Simulation summary

pyrophyllite dehydroxylate (Al2Si4O11), +1.5% biaxial strain in the (001) plane by GW (G₀W₀@PBEsol) -> calculated band gap 7.13 eV
ordered Al0.5Ga0.5S (Cm) by r2SCAN+D3(BJ) -> lowest optical phonon at the zone centre (negative if imaginary) 70.61 cm⁻¹
V2TiSiC4 (Pmm2) by PBEsol+DMFT -> largest lasting moment of a d shell in the paramagnet 0.128 μB, largest instantaneous moment of a d shell 1.673 μB, mass enhancement of the quasiparticles 1.144
AuLaSO2 (P21), -1.2% biaxial strain in the (001) plane by GGA-PBEsol -> lowest optical phonon at the zone centre (negative if imaginary) 43.30 cm⁻¹
RhGeO4 (Cmmm), -1% uniaxial strain along [010] by DFT-LDA -> lowest optical phonon at the zone centre (negative if imaginary) 85.01 cm⁻¹
AlNaSe2 (C2/c), +0.8% biaxial strain in the (001) plane by r²SCAN (remark: without LO-TO splitting) -> top optical phonon 424 cm⁻¹
RbCsS (R-3m) by GGA-PBEsol -> shear modulus (Hill average) 7.14 GPa, Young's modulus (Hill average) 18.72 GPa, elastic constant C11 25.22 GPa, elastic constant C12 11.44 GPa, elastic constant C13 12.69 GPa
B3Al2As4Sb (R3m) by HSE03 -> volume 18.1 Å³ per atom
RhIrTi2 (Fm-3m) by r²SCAN -> density 10.94 g/cm³, mean distance to the nearest neighbour 2.681 Å, lattice constant a 6.191 Å, mean distance from the Ti site to its 8 nearest neighbours 2.681 Å
MgPtH4 (Immm) by GGA-PBEsol -> calculated band gap 0.00 eV
In2Sc4N (I4/mmm) by SOGGA -> density of states within about 0.2 eV of the Fermi level 0.698 states/eV per atom
AlGeSb (P-3m1) by PET-OMAD-S (machine-learned potential) -> bulk modulus 49 GPa
RhMn3 (Pm-3m), +2.25% biaxial strain in the (001) plane, other dimensions held by HSE (remark: doubtful) -> lowest optical phonon at the zone centre (negative if imaginary) 212.5 cm⁻¹
ZnCuIrLa (R3m) by r²SCAN (remark: without LO-TO splitting) -> top optical phonon 229 cm⁻¹
TiHfN2S (I4mm) by r²SCAN (remark: doubtful) -> mean electron mass 0.35 electron masses
Al6AsSb5 (P3m1) by GGA-PBEsol -> transverse speed of sound in a polycrystal 2.688 km/s, elastic Debye temperature 293.0 K
Ga4NP2As (Cm), +1.2% biaxial strain in the (001) plane by GFN1-xTB (tight binding) -> volume 20.5 Å³ per atom
Cs2Li2SeTe (P4mm) by WC -> calculated band gap 2.31 eV
CaTl2Te4 (Cccm), on the lattice of CaIn2Te4 by HSE03+SOC (remark: doubtful: the gap is so narrow that the bands may be crossed or inverted) -> calculated smallest direct gap 0.483 eV
Zn3Cd2S2Se3 (R3m), -2% biaxial strain in the (11-20) plane by PET-OMAD-S (machine-learned potential) -> volume 22.8 Å³ per atom
ordered Si0.5Ge0.5 (Pmma) by GGA-PBEsol -> volume 21.3 Å³ per atom
Cu2Sb-type manganese aluminum germanide (P4/nmm), -2% biaxial strain in the (110) plane by HSE12 -> net moment 1.24 μB per atom [lab value: unstrained MnAlGe (Cu2Sb type, P4/nmm): saturation moment per atom 0.567 μB]
MnV2S6 (C2/m) by DFT-LDA -> density of states within about 0.2 eV of the Fermi level 0.426 states/eV per atom, spin polarisation near the Fermi level -29.29 %, largest spin moment on one atom 1.524 μB
SnSi9 (Imm2) by HSE (remark: doubtful) -> mean electron mass 0.27 electron masses
In2TlCsI4 (P2/m), +1% uniaxial strain along [010] by GGA-PBEsol (remark: without LO-TO splitting) -> top optical phonon 82 cm⁻¹
ZnCd3S2Te2 (Fmm2) by r²SCAN (remark: doubtful) -> mean electronic relative permittivity 6.750, long-wavelength refractive index (mean over directions) 2.598
zinc silicate phase III, +1.5% shear strain between [001] and [010] by rigid-ion Morse (force field) -> energy relative to the unstrained cell 0.323 meV/atom, shear stress 0.575 GPa
RuScK2O6 (Fm-3m) by GGA-PBEsol (remark: without LO-TO splitting) -> top optical phonon 800 cm⁻¹
NbTaBi2O8 (P2) by r²SCAN -> lattice constant a 5.269 Å, lattice constant b 5.650 Å, lattice constant c 5.385 Å, density 8.546 g/cm³, mean distance to the nearest neighbour 2.002 Å, β of the conventional cell 96.39 °
ordered Mg0.25Zn0.75Se (P3m1) by GGA-PBEsol -> hole mass (harmonic mean over directions) 0.295 m_e, shear modulus (Hill average) 23.34 GPa, Young's modulus (Hill average) 61.93 GPa, elastic constant C11 93.88 GPa, elastic constant C12 46.00 GPa
SnCoMn2 (F-43m) by r²SCAN -> volume 14.9 Å³ per atom
C11b Pd2Hf by r2SCAN+rVV10+SOC -> energy of formation -0.82 eV per atom